Formula, Symmetry, Case, Theory, Remark, Result
amorphous InGaZn4O7 capped with amorphous Al2O3, -, Ga atom (bonded to 4 O at 1.81 to 1.96 Å; 2.9 Å from the defect's centre; 0.1 Å into the amorphous InGaZn4O7 from the interface) at an O vacancy with added F (charge +1; 0.3 Å into the amorphous Al2O3 from the interface) in a stack, HSE06 ΔSCF, atoms' shifts narrowly missed their lab check; one small model of the interface, ΔBE(Ga 2p) vs. the interior mean of defect-free amorphous InGaZn4O7 1.46 eV
a-SiO2 (4.1 OH/nm²), -, "gain peak (mostly the antisymmetric N-C stretch of CH2 bonded to C and N) in the infrared difference spectrum (after less before, reacting groups only, field normal to the surface, 20 cm-1 line width) of the step O-H* + SiMe3(NC4H8) → O-SiMe2(NC4H8)* + CH4, 1.5 nm² cell", r2SCAN+rVV10, "such values missed their lab check in r2SCAN+rVV10; one small patch, and a learned potential made the glass; the product may have lower forms", harmonic frequency ω 1059 cm-1
unmodified TiN (100) surface, -, "ordered monolayer of the sulfonic acid C8H18O3S (R-SO3H → RSO3* + ½ H2, R = octyl), 4.48 molecules per nm², 2 per cell", BEEF-vdW on rev-vdW-DF2 geometries, this kind of calculation missed its lab check; such changes were mostly too negative, ΔΦ 0.89 eV
Cl diffusion along the Σ17 (410)[001] symmetric tilt grain boundary in fcc Cu, -, -, r2SCAN meta-GGA, this method missed its lab check, "E_m(Cl_Cu–V_Cu) along [001] 1.26 eV; E_m(Cl_Cu–V_Cu) along [1-40] 1.81 eV; E_m(Cl_i) along [1-40], interstitial or interstitialcy 1.28 eV"
"HCHO* → CH2* + O* on η2-CuAl(001) (Al/Cu-terminated, axis convention b < c < a)", -, -, harmonic transition-state theory on RPBE//rev-vdW-DF2, -, "log10 k_fwd (s⁻¹) at 200 °C 2.9; log10 k_fwd (s⁻¹) at 300 °C 4.7; log10 k_fwd (s⁻¹) at 400 °C 6.0; log₁₀(k_−1/s⁻¹), reverse step, per site with θ = 1 for each reacting adsorbate, T = 300 °C -1.9; log₁₀ of the surface reaction probability per collision from the gas phase at 300 °C 0.0"
an O vacancy near the interface of amorphous ZrO2 on amorphous Al2O3, -, "0.0 Å into the amorphous Al2O3 from interface 1, at a site bonded to 2 Al + 1 Zr", r2SCAN meta-GGA, one site in one model; the glass itself may hold the carrier; not converged with the cell's size; an unsure charge correction; a lower structure may be missing; the same calculation in HSE06 missed its lab check, (+2/+1) charge transition level above the a-ZrO2 VBM 3.92 eV
extra Au atom in OSG (SiCOH) with a methyl group on every Si, -, "charge +1, Fermi level at mid-gap, mean over cells' lowest sites", HSE06 on r2SCAN geometries, not checked against measurements; the glass is a bond-switching model, insertion energy relative to an isolated Au atom 0.33 eV
amorphous InGaZnO4 (cooled at 3 K/ps), -, "O atom (bonded to 1 In, 1 Ga and 1 Zn; to 1 In, 1 Ga and 2 Zn without the defect; 3.34 Å from the defect) at an O vacancy with one H 2.2 Å away (charge -1; as H on metal; the missing O was bonded to 1 In, 1 Ga and 2 Zn; the metals nearest to the vacant site are Ga at 1.7 Å, Zn at 1.8 Å, Zn at 2.3 Å, In at 2.4 Å and Zn at 2.9 Å)", r2SCAN meta-GGA, "such values missed their lab check; a learned potential made the glass; metals trap two of the electrons, and in HSE06 such forms are almost never as stable as charge +1", ¹⁷O quadrupole coupling constant (C_Q) 4.45 MHz; η (EFG) 0.60
HfSiO4, I4_1/amd, "silicon-vacancy pair (Si_Hf–V_Hf), charge 0, spin 1, about C1 symmetry, nucleus: Si with 4 O at 1.59 to 1.67 Å, part of the defect, 3.97 Å from the atom with the most spin", HSE06 hybrid DFT, -, Voronoi atomic spin population ρ 0.000 electrons
Ge_N-doped cubic BN (F-43m) at 6.25% N-site occupancy (5.3×10^21 cm^-3), -, "periodic array of neutral dopants, at the undoped r2SCAN lattice, site symmetry -43m, no spin-orbit coupling", LAK on r2SCAN geometries, "not checked against measurements; another form is close in energy, and other methods may prefer it; its carriers are neither clearly free nor bound", doping-induced shift of the lowest level of the split conduction band edge (minority spin) -0.139 eV; share of the minority-spin CBM spectral weight carried by the lowest split level 29 %; doping-induced shift of the second-lowest level of the split conduction band edge (minority spin) 0.193 eV; spectral weight of the 2nd-lowest sublevel of the split CB edge for minority spin 64 %
monoclinic (P21/c) HfO2 with Er on 6.25% of the cation sites and compensating vacancies on 1.56% of the O sites, -, "clamped to the polar phase's (111) plane at 0% biaxial strain, in its own lowest orientation, one quasi-random Hf30Er2O63 cell", HSE06 on r2SCAN+rVV10 geometries, not checked against measurements; the monoclinic phase is strongly distorted; 4f levels left out, "offset of the highest occupied level from that of the polar Pca2_1 film, aligned at the anions -0.07 eV; lowest unoccupied level relative to that of the polar Pca21 film, aligned at the anions 0.51 eV"
"Si(111) with singly terminated top-layer atoms (5.2 per nm² carrying F instead of Cl, any others keeping Cl)", -, "recoil ejection of SiF from the surface, kick along the outward normal to the group SiF as a whole, which has 3 Si-Si bonds to the surface and whose Si lies 2.06 Å below the highest atom, 1.15 nm² cell at 0 K", PBEsol on r2SCAN geometries, the same calculation in r2SCAN missed its lab check on differences between elements' cohesive energies, energy to remove a neutral SiF fragment to infinity without any relaxation 5.93 eV
amorphous In-Zn oxide (In:Zn = 1:3), -, "Zn atom (bonded to 3 O and 1 H; to 4 O without the defect; 1.68 Å from the defect) at an O vacancy with one H 3.7 Å away (charge -1; as H on metal; the missing O was bonded to 4 Zn; the metals nearest to the vacant site are Zn at 1.3 Å, Zn at 1.7 Å, Zn at 1.7 Å, Zn at 2.8 Å and In at 3.3 Å)", LAK on r2SCAN geometries, "such values missed their lab check; a learned potential made the glass; it may ionize in a larger cell; metals trap two of the electrons, and in HSE06 such forms are almost never as stable as charge +1; includes a lasting rearrangement of the glass", nuclear quadrupole coupling constant C_Q of ⁶⁷Zn 10.2 MHz
"SiH3SiH(ads) → SiH3(ads) + SiH(ads) on HfSi(210) (Si termination, cell axes b < c < a)", -, -, optB88-vdW//rev-vdW-DF2, the same calculation in rev-vdW-DF2 missed its lab check; an adsorbate has partly split, activation energy (E_a) relative to the adsorbed reactant state 0.72 eV
amorphous In-Ga-Zn oxide (In:Ga:Zn = 2:1:3), -, "Ga atom (bonded to 4 O; 3.98 Å from the defect) at interstitial H (charge +1; as a hydroxyl; nearest metals Zn at 2.5 Å, Zn at 2.5 Å, Zn at 2.6 Å, In at 2.7 Å and In at 3.2 Å)", LAK on r2SCAN geometries, such values missed their lab check; a learned potential made the glass; includes a lasting rearrangement of the glass, ⁷¹Ga quadrupole coupling constant (C_Q) -15.6 MHz
amorphous In-Ga-Zn oxide (In:Ga:Zn = 1:2:1), -, "O atom (bonded to 3 Ga; 3.73 Å from the defect) at interstitial H (charge -1; as a hydroxyl; nearest metals Ga at 2.2 Å, Zn at 2.4 Å, Zn at 2.5 Å, Ga at 2.5 Å and Zn at 2.6 Å)", r2SCAN meta-GGA, "such values missed their lab check; a learned potential made the glass; metals trap two of the electrons, and in HSE06 such forms are almost never as stable as charge +1; includes a lasting rearrangement of the glass", ¹⁷O quadrupole coupling constant (C_Q) 5.59 MHz; η (EFG) 0.37